DFT results

amorphous InGaZnO4 cooled from the melt at 3 K/ps, O atom (bonded to 3 Ga at 1.82 to 2.01 Å), no defects, quench #6
functional: HSE06 on r2SCAN geometries
remark: such values missed their lab check; a learned potential made the glass
quadrupole coupling C_Q of ¹⁷O: 4.96 MHz

amorphous In-Ga oxide (In:Ga = 1:2), O atom (bonded to 1 In and 2 Ga; 3.51 Å from the defect) (the higher in coupling of 2 such) at an O vacancy (charge +2; the missing O was bonded to 2 In and 1 Ga; nearest metals In at 1.6 Å, Ga at 2.6 Å, In at 2.6 Å, Ga at 3.1 Å and Ga at 3.6 Å)
functional: r²SCAN
remark: such values missed their lab check; a learned potential made the glass; includes a lasting rearrangement of the glass
quadrupole coupling C_Q of ¹⁷O: 4.69 MHz
field-gradient asymmetry η: 0.45

a-InGaO (In:Ga = 1:5), O atom (bonded to 1 In and 2 Ga; 2.85 Å from the defect) at an O vacancy (charge 0; the missing O was bonded to 1 In and 2 Ga; nearest metals Ga at 1.5 Å, In at 1.8 Å, Ga at 2.3 Å, Ga at 3.2 Å and Ga at 3.4 Å)
functional: r²SCAN
remark: such values missed their lab check; a learned potential made the glass
quadrupole coupling C_Q of ¹⁷O: 6.01 MHz
field-gradient asymmetry η: 0.25

amorphous In-Ga-Zn oxide (In:Ga:Zn = 1:3:2), O atom (bonded to 2 Ga and 1 Zn; 2.90 Å from the defect) at an O vacancy (charge 0; the missing O was bonded to 2 Ga and 1 Zn; nearest metals Ga at 1.5 Å, Ga at 1.5 Å, Zn at 2.0 Å, Ga at 2.9 Å and Zn at 3.5 Å)
functional: r²SCAN
remark: such values missed their lab check; a learned potential made the glass
quadrupole coupling C_Q of ¹⁷O: 5.54 MHz
field-gradient asymmetry η: 0.62

In2O3 in the amorphous state, O atom (bonded to 4 In; 2.74 Å from the defect) at interstitial H (charge -1; as a hydroxyl; nearest metals In at 2.6 Å, In at 2.7 Å, In at 2.7 Å, In at 2.7 Å and In at 2.9 Å)
functional: HSE06 on r2SCAN geometries
remark: such values missed their lab check; a learned potential made the glass; it may ionize in a larger cell; metals trap two of the electrons, and in HSE06 such forms are almost never as stable as charge +1
quadrupole coupling C_Q of ¹⁷O: 2.68 MHz

amorphous Ga-Zn oxide (Ga:Zn = 2:1), O atom (bonded to 2 Ga and 1 Zn; 3.89 Å from the defect) at interstitial H (charge -1; as a hydroxyl; nearest metals Ga at 2.5 Å, Ga at 2.7 Å, Ga at 3.1 Å, Ga at 3.3 Å and Ga at 3.3 Å)
functional: r²SCAN
remark: such values missed their lab check; a learned potential made the glass; metals trap two of the electrons; includes a lasting rearrangement of the glass
quadrupole coupling C_Q of ¹⁷O: 5.14 MHz
field-gradient asymmetry η: 0.65

amorphous 10:1:1 indium-gallium-zinc oxide, O atom (bonded to 2 In and 2 Zn; 3.33 Å from the defect) at an O vacancy holding one H (charge +1; as H on metal; the missing O was bonded to 4 In; nearest metals In at 2.1 Å, In at 2.1 Å, In at 2.5 Å, In at 2.9 Å and Zn at 3.7 Å)
functional: LAK on r2SCAN geometries
remark: such values missed their lab check; a learned potential made the glass
quadrupole coupling C_Q of ¹⁷O: 1.67 MHz

a-GaZnO (Ga:Zn = 5:1), O atom (bonded to 3 Ga; 2.71 Å from the defect) at an O vacancy holding two H (charge +2; as one H on metal and a hydroxyl; the missing O was bonded to 2 Ga and 1 Zn; nearest metals Ga at 1.8 Å, Ga at 2.1 Å, Zn at 2.5 Å, Ga at 2.9 Å and Ga at 3.1 Å)
functional: HSE06 on r2SCAN geometries
remark: such values missed their lab check; a learned potential made the glass
quadrupole coupling C_Q of ¹⁷O: 6.00 MHz

amorphous Ga-Zn oxide (Ga:Zn = 1:5), O atom (bonded to 4 Zn; 3.34 Å from the defect) at an O vacancy holding one H (charge -1; as H on metal; the missing O was bonded to 1 Ga and 3 Zn; nearest metals Ga at 1.6 Å, Zn at 1.7 Å, Zn at 2.1 Å, Zn at 2.2 Å and Zn at 3.0 Å)
functional: LAK on r2SCAN geometries
remark: such values missed their lab check; a learned potential made the glass; it may ionize in a larger cell; metals trap two of the electrons, and in HSE06 such forms are almost never as stable as charge +1
quadrupole coupling C_Q of ¹⁷O: -1.28 MHz

a-InGaO (In:Ga = 2:1), O atom (bonded to 1 In and 2 Ga; to 2 In and 2 Ga without the defect; 1.74 Å from the defect) at interstitial H (charge -1; as a hydroxyl; nearest metals In at 2.4 Å, Ga at 2.4 Å, In at 2.6 Å, In at 2.6 Å and In at 3.1 Å)
functional: r²SCAN
remark: such values missed their lab check; a learned potential made the glass; metals trap two of the electrons, and in HSE06 such forms are almost never as stable as charge +1; includes a lasting rearrangement of the glass
quadrupole coupling C_Q of ¹⁷O: 3.22 MHz
field-gradient asymmetry η: 0.36

a-InZnO (In:Zn = 1:5), O atom (bonded to 2 In and 2 Zn; 2.45 Å from the defect) at an O vacancy (charge +2; the missing O was bonded to 1 In and 3 Zn; nearest metals Zn at 2.2 Å, In at 2.3 Å, Zn at 2.3 Å, Zn at 2.5 Å and Zn at 3.3 Å)
functional: LAK on r2SCAN geometries
remark: such values missed their lab check; a learned potential made the glass
quadrupole coupling C_Q of ¹⁷O: 2.40 MHz

amorphous In-Ga-Zn oxide (In:Ga:Zn = 2:1:3), O atom (bonded to 1 In, 1 Ga and 1 Zn; 3.53 Å from the defect) at an O vacancy (charge +2; the missing O was bonded to 3 In and 1 Zn; nearest metals In at 2.1 Å, In at 2.4 Å, In at 2.7 Å, Zn at 2.8 Å and Zn at 3.4 Å)
functional: r²SCAN
remark: such values missed their lab check; a learned potential made the glass; includes a lasting rearrangement of the glass; the sign means little, as η is near 1
quadrupole coupling C_Q of ¹⁷O: 5.30 MHz
field-gradient asymmetry η: 0.97

a-GaZnO (Ga:Zn = 1:2), O atom (bonded to 2 Ga and 1 Zn; to 1 Ga and 2 Zn without the defect; 3.90 Å from the defect) at an O vacancy (charge +2; the missing O was bonded to 1 Ga and 2 Zn; nearest metals Zn at 1.9 Å, Ga at 2.2 Å, Zn at 2.6 Å, Ga at 3.2 Å and Ga at 3.9 Å)
functional: LAK on r2SCAN geometries
remark: such values missed their lab check; a learned potential made the glass; includes a lasting rearrangement of the glass
quadrupole coupling C_Q of ¹⁷O: 2.49 MHz

a-InGaO (In:Ga = 3:1), O atom (bonded to 3 In and 1 Ga at 1.93 to 2.32 Å), no defects, quench #5
functional: r²SCAN
remark: such values missed their lab check; a learned potential made the glass
quadrupole coupling C_Q of ¹⁷O: 2.72 MHz
field-gradient asymmetry η: 0.62

amorphous In-Ga-Zn oxide (In:Ga:Zn = 5:1:3), O atom (bonded to 1 In and 3 Zn; 3.78 Å from the defect) at an O vacancy holding one H (charge -1; as H on metal; the missing O was bonded to 1 In, 1 Ga and 1 Zn; nearest metals Zn at 1.5 Å, In at 2.1 Å, Ga at 2.5 Å, Zn at 3.3 Å and Zn at 3.4 Å)
functional: HSE06 on r2SCAN geometries
remark: such values missed their lab check; a learned potential made the glass; it may ionize in a larger cell; metals trap two of the electrons, and in HSE06 such forms are almost never as stable as charge +1; the sign means little, as η is near 1
quadrupole coupling C_Q of ¹⁷O: -1.53 MHz

a-InZnO (In:Zn = 2:1), O atom (bonded to 3 In and 1 Zn at 1.93 to 2.31 Å), no defects, quench #8
functional: r²SCAN
remark: such values missed their lab check; a learned potential made the glass
quadrupole coupling C_Q of ¹⁷O: -1.58 MHz
field-gradient asymmetry η: 0.52

amorphous 2:1:1 indium-gallium-zinc oxide, O atom (bonded to 2 In, 1 Ga and 1 Zn; 2.90 Å from the defect) at an O vacancy holding two H (charge 0; as two H on metals; the missing O was bonded to 1 In, 2 Ga and 1 Zn; nearest metals Ga at 1.7 Å, Zn at 1.8 Å, In at 2.2 Å, Ga at 3.1 Å and In at 3.7 Å)
functional: HSE06 on r2SCAN geometries
remark: such values missed their lab check; a learned potential made the glass
quadrupole coupling C_Q of ¹⁷O: 2.17 MHz

a-InGaO (In:Ga = 1:1), O atom (bonded to 2 In and 2 Ga at 1.94 to 2.25 Å), no defects, quench #8
functional: r²SCAN
remark: such values missed their lab check; a learned potential made the glass; the sign means little, as η is near 1
quadrupole coupling C_Q of ¹⁷O: -2.49 MHz
field-gradient asymmetry η: 1

amorphous 3:2:1 indium-gallium-zinc oxide, O atom (bonded to 3 In and 1 Ga; 2.90 Å from the defect) at interstitial H (charge -1; as H on metal; nearest metals In at 1.8 Å, Ga at 1.9 Å, Ga at 2.3 Å, In at 2.6 Å and Ga at 3.7 Å)
functional: r²SCAN
remark: such values missed their lab check; a learned potential made the glass; usually not the lowest form at this charge; includes a lasting rearrangement of the glass
quadrupole coupling C_Q of ¹⁷O: 3.24 MHz
field-gradient asymmetry η: 0.63

amorphous 4:1:1 indium-gallium-zinc oxide, O atom (bonded to 4 In; 2.99 Å from the defect) at interstitial H (charge -1; as H on metal; nearest metals In at 1.8 Å, In at 2.1 Å, Zn at 3.0 Å, In at 3.1 Å and In at 3.4 Å)
functional: r²SCAN
remark: such values missed their lab check; a learned potential made the glass; usually not the lowest form at this charge
quadrupole coupling C_Q of ¹⁷O: 2.57 MHz
field-gradient asymmetry η: 0.20

amorphous 2:3:1 indium-gallium-zinc oxide, O atom (bonded to 3 Ga; 2.98 Å from the defect) at an O vacancy (charge 0; the missing O was bonded to 1 In and 2 Ga; nearest metals Ga at 1.7 Å, Ga at 1.8 Å, In at 2.6 Å, In at 3.2 Å and Zn at 3.5 Å)
functional: r²SCAN
remark: such values missed their lab check; a learned potential made the glass
quadrupole coupling C_Q of ¹⁷O: 4.46 MHz
field-gradient asymmetry η: 0.65

amorphous 1:4:1 indium-gallium-zinc oxide, O atom (bonded to 3 Ga; 3.88 Å from the defect) at an O vacancy holding two H (charge 0; as two H on metals; the missing O was bonded to 1 In, 1 Ga and 1 Zn; nearest metals Ga at 1.7 Å, Zn at 2.1 Å, In at 2.3 Å, Ga at 3.3 Å and Ga at 3.7 Å)
functional: r²SCAN
remark: such values missed their lab check; a learned potential made the glass
quadrupole coupling C_Q of ¹⁷O: 4.82 MHz
field-gradient asymmetry η: 0.82

amorphous In-Ga-Zn oxide (In:Ga:Zn = 3:1:1), O atom (bonded to 2 In and 1 Zn; 2.64 Å from the defect) at an O vacancy with one H 3.4 Å away (charge -1; as H on metal; the missing O was bonded to 2 In, 1 Ga and 1 Zn; the metals nearest to the vacant site are In at 1.9 Å, In at 1.9 Å, In at 2.5 Å, Zn at 2.5 Å and Ga at 3.3 Å)
functional: r²SCAN
remark: such values missed their lab check; a learned potential made the glass; metals trap two of the electrons, and in HSE06 such forms are almost never as stable as charge +1
quadrupole coupling C_Q of ¹⁷O: 4.53 MHz
field-gradient asymmetry η: 0.49

a-InZnO (In:Zn = 1:2), O atom (bonded to 2 In and 2 Zn at 2.01 to 2.34 Å), no defects, quench #5
functional: r²SCAN
remark: such values missed their lab check; a learned potential made the glass
quadrupole coupling C_Q of ¹⁷O: -3.76 MHz
field-gradient asymmetry η: 0.27